compound  symmetry  theory  average volume per atom [Å³/atom]
Hf2S3Te  #156  r2SCAN+rVV10  24.3
Dy2AsO2  #139  DFT-PBEsol  17.2